DFT results

With LAK with a full core hole on r2SCAN geometries, we obtain for an O atom (neighbours Ga at 1.88 Å (which has 5 O), Zn at 2.10 Å (5 O), In at 2.14 Å (5 O), In at 2.35 Å (5 O); 2.62 Å from the defect) at an O vacancy (charge 0; the missing O was bonded to 3 In and 1 Zn; nearest metals Zn at 1.6 Å, In at 2.0 Å, In at 2.3 Å, In at 2.5 Å and Zn at 3.0 Å) in InGaZnO4 with an amorphous structure (1 eV line broadening, absolute energy scale set by the measured peak of ZnO) (remark: such values missed their lab check; a learned potential made the glass) a photon energy at which the O K-edge absorption cross section first reaches 0.25 Mb of 531.29 eV, a spectral centroid Ec of the oxygen K-edge absorption in the range 528 to 548 eV of 538.59 eV, an O K-edge XANES peak energy (peak 1 of 3) of 534.5 eV, a hν at the 2nd of 3 O K-edge absorption maxima of 540.5 eV and an energy position of peak 3 of 3 in the O K-edge absorption spectrum of 544.8 eV.

With HSE06 at r2SCAN's lattice, we obtain for a C atom occupying an O lattice site in low quartz (silica) (charge +2, C1 symmetry, local vibrational mode: the only one found about its light atoms, mainly a stretch of O-C) (remark: its lab check passed, but had no case like this; further local modes may be missing) a mode frequency (harmonic) of 1551 cm⁻¹.

Calculations on gaseous GaCl3(AsH3) (name: (arsine)trichlorogallium) with CCSD(T)//ωB97X-D3(BJ) (remark: not checked against measurements) yield a vertical ionisation energy (VIE) of 10.94 eV, an electron affinity at the fixed neutral geometry of 0.29 eV, an adiabatic EA (anion relaxes to weakly associated fragments) of 1.50 eV and a negative-ion vertical detachment energy (ion made up of loosely held fragments) of 3.35 eV.

With r2SCAN-D4//PBE0-D3(BJ), we obtain for the gas-phase reaction Zr(CH3O)(MeCp)2(CH3) → Zr(HCHO)(MeCp)2 + CH4 (remark: the same calculation in ωB97M-V missed its lab check on main-group barriers) a single-step activation enthalpy at 298 K of 122.1 kJ mol⁻¹.

Calculations on the gas-phase dissociation Sb(NH2)2⁻ → Sb(NH2) + NH2⁻ with ωB97M-V//ωB97X-D3(BJ) (remark: not checked against measurements; a ground state's spin is unsure) yield an energy change on dissociation at 0 K of 2.86 eV.

With transition-state theory on r2SCAN-D4//PBE0-D3(BJ), we obtain for the gas-phase reaction Zr(OEt)4 + H2S → Zr(OEt)3(SH) + EtOH (remark: not checked against measurements; the saddle lies below the separated products; the barrier from the reactants' complex may be much higher) a log10 of the effective first-order rate constant in s⁻¹ for 100 Pa of coreactant at 200 °C of 2.2, a log10 of the effective first-order rate constant in s⁻¹ for 100 Pa of coreactant at 300 °C of 2.1 and a log10 of the effective first-order rate constant in s⁻¹ for 100 Pa of coreactant at 400 °C of 2.2.

Calculations on bcc Mo(110) with one adsorbed Mo atom per cell (surface cell area 112 Å²) with r²SCAN (remark: not checked against measurements) yield a fraction of reflected electrons with conserved in-plane wavevector of 0.64 and a proportion of electrons scattered into another band on reflection of 0.25.

With r²SCAN, we obtain for oxygen at the coincidence-lattice interface of iridium (111) with the nitrogen-terminated (111) face of TiN (solute coverage 1 atom per 1.02 nm², 16:13 coincidence cell, 13.9° rotation, TiN strained 0.8% and 0.8%) (remark: this method missed its lab check; an idealized interface, with no sites tried inside the TiN) a free-surface minus interface segregation energy per solute atom (Rice-Wang, negative = embrittling), with the solute on the TiN fracture surface of -0.48 eV and a W_sep(segregated) − W_sep(clean) per unit area, solute on the TiN fracture surface of -0.08 J/m².

Calculations on the Be + Mn system (two neutral atoms in free space) (lowest potential curve found, separated-atom asymptote set to zero) with scalar-relativistic MP2 (remark: not checked against measurements; less sure, as one determinant describes the pair poorly) yield an interaction potential at an internuclear distance of 1.3 Å of 7.268 eV, an interaction potential at an internuclear distance of 1.4 Å of 5.840 eV, an interaction potential at an internuclear distance of 1.6 Å of 3.377 eV and an interaction potential at an internuclear distance of 1.8 Å of 2.403 eV.

With LDA on r2SCAN+rVV10 geometries, we obtain for a free-standing (101) film of 10 cation layers cut from polar orthorhombic (Pca21) Hf0.5Zr0.5O2 (polar axis c, Hf and Zr in alternate planes, bare) (remark: not checked against measurements; includes the effect of the field from its faces' net charge) a surface excess energy per unit area relative to the parent crystal, averaged over both sides of 2.117 J/m² and an energy difference E − Em (m: bulk monoclinic P21/c phase) of 529.7 meV per cation.

With RPBE//r2SCAN+rVV10, we obtain for the reaction O(surface) + Br2(g) → 2 Br(surface) + 1/2 O2(g) on initially bare rutile TiO2(110), after replacing 2.6 O per nm² by 2 Br each (1.15 nm² cell) (remark: not checked against measurements; a rebuilt layer, which a real surface needn't reach; sensitive to the slab's thickness) an average ΔE of reaction over the coverage range from zero to the present coverage of 1.29 eV.

Calculations on an O atom (bonded to 3 In; 3.04 Å from the defect) at an O vacancy (charge 0; the missing O was bonded to 1 In, 1 Ga and 1 Zn; nearest metals Ga at 1.5 Å, Zn at 1.6 Å, In at 2.1 Å, In at 3.2 Å and In at 3.4 Å) in amorphous In-Ga-Zn oxide (In:Ga:Zn = 4:2:3) with r²SCAN (remark: not checked against measurements; a learned potential made the glass; with the core hole its sign may differ) yield an O 1s BE shift (initial state only) vs. mean O BE of the defect-free film of -0.19 eV and a change in the atom's initial-state O 1s binding energy on introducing the defect of 0.18 eV.

Calculations on HfO2:(Mg,Ta) in the polar Pca2₁ phase, on 6.25% and 12.5% of cation sites respectively (fully relaxed (zero stress), one Hf26Ta4Mg2O64 SQS realization, single ferroelectric domain, Voigt axes 1 ∥ long lattice vector and 3 ∥ P counted from fluorite) with GGA-PBEsol (remark: not checked against measurements) yield a piezoelectric coefficient d33 of -2.0 pm/V, a piezoelectric coefficient d31 of -4.2 pm/V, a piezoelectric coefficient d32 of -1.8 pm/V, a piezoelectric coefficient d15 of -3.1 pm/V, a piezoelectric coefficient d24 of 7.7 pm/V and a d33,f (clamped film, along c) of -3.71 pm/V.

Calculations on gaseous TaO2Br (name: bromodioxotantalum) with binary-encounter-Bethe (BEB) theory on Hartree-Fock orbitals with an ωB97M-V threshold (remark: not checked against measurements; Hartree-Fock's electronic state may differ from DFT's) yield a total EI cross section (100 eV) of 10.1 Å², a total EI cross section (200 eV) of 8.28 Å², a total EI cross section (500 eV) of 5.00 Å² and a total EI cross section (1000 eV) of 3.06 Å².

Calculations on the aqueous cleavage of the Si-As bond of SiH2(OH)-AsH2 (a cluster model of arsenic-doped silicon) by water (pure water, 3 explicit water molecules added, direct reaction, no adduct formed) with LC-ωPBE-D3(BJ)/SMD//B3LYP-D4 (remark: this method missed its lab check; in ωB97M-V/SMD it lies below a neighboring minimum, so is no barrier from that side) yield a Gibbs free energy of the second transition state (H transfer) relative to the separated reactants at 25 °C of 51.9 kJ mol⁻¹.

Calculations on an N atom (bonded to 2 H and C, and to Hf of the surface) of intact adsorbed (3-aminopropyl)triethoxysilane on monoclinic HfO2(-111) hydroxylated to 2.3 bridged and 2.3 terminal OH groups/nm² (adsorption density 0.76 nm⁻²) with PBEsol ΔSCF on r2SCAN+rVV10 geometries (remark: its lab check passed, but had no case like this; partly dissociated, with a bond stretched by over 18%; a bond of the surface opens) yield a N 1s core ionization energy (relative to the vacuum level of the surface with no adsorbate, calibrated using one experimental peak) of 404.93 eV.